Relaxed structures from a DFT study of the reaction AlH3(N(CH3)3)* → AlH2(N(CH3)3)* + H* on Al/Co-terminated CoAl(110) precovered with 3.3 PF3 per nm²

They can include metastable forms and reference structures, such as a clean host or a free molecule. Learned potentials proposed many of the starting structures, and made any amorphous part.

A slab (Al32Co32F9P3), relaxed in rev-vdW-DF2 with the first 32 atoms held:
76
Lattice="9.8332 0 0 -3.2777 9.2708 0 0 0 25" pbc="T T F"
Al 0 0 6
Co 2.458 0 6
Al 4.917 0 6
Co 7.375 0 6
Co -0.819 2.318 6
Al 1.639 2.318 6
Co 4.097 2.318 6
Al 6.555 2.318 6
Al -1.639 4.635 6
Co 0.819 4.635 6
Al 3.278 4.635 6
Co 5.736 4.635 6
Co -2.458 6.953 6
Al 0 6.953 6
Co 2.458 6.953 6
Al 4.917 6.953 6
Co 0.819 1.159 8.007
Al 3.278 1.159 8.007
Co 5.736 1.159 8.007
Al 8.194 1.159 8.007
Al 0 3.477 8.007
Co 2.458 3.477 8.007
Al 4.917 3.477 8.007
Co 7.375 3.477 8.007
Co -0.819 5.794 8.007
Al 1.639 5.794 8.007
Co 4.097 5.794 8.007
Al 6.555 5.794 8.007
Al -1.639 8.112 8.007
Co 0.819 8.112 8.007
Al 3.278 8.112 8.007
Co 5.736 8.112 8.007
Al 4.92 0.002 10.024
Co 7.371 0.002 9.986
Al 1.636 2.314 10.022
Co 4.081 2.328 10.008
Al 6.556 2.316 10.025
Co 8.993 2.329 10.006
Al -1.639 4.64 10.024
Co 0.835 4.623 10.008
Al 3.281 4.64 10.02
Co 5.756 4.624 10.007
Co -2.455 6.95 9.985
Al -0.002 6.953 10.025
Co 2.441 6.968 10.007
Al 4.919 6.957 10.002
Co -0.802 9.255 10.006
Al 6.553 9.268 10.003
Co 0.805 1.139 11.916
Co 5.739 1.164 11.935
Co -0.816 5.798 11.935
Co 4.115 5.82 11.914
Co 5.736 8.112 11.938
Al 3.265 1.151 12.049
Al -0.003 3.462 12.049
Al 4.913 3.491 12.047
Al 1.654 5.795 12.047
Al 8.207 1.128 12.1
Co 2.461 3.48 12.117
Co 7.377 3.48 12.116
Al 6.545 5.822 12.1
Al -1.673 8.113 12.099
Co 0.821 8.115 12.116
Al 3.307 8.112 12.1
P 2.436 3.44 14.164
P 7.352 3.457 14.162
P 0.803 8.082 14.162
F 3.006 2.179 14.947
F 5.967 3.403 14.945
F 1.055 3.524 14.949
F 1.183 6.749 14.944
F 8.052 2.283 14.971
F 3.194 4.537 15.012
F 7.978 4.653 14.993
F -0.533 8.378 14.969
F 1.741 9.049 14.996
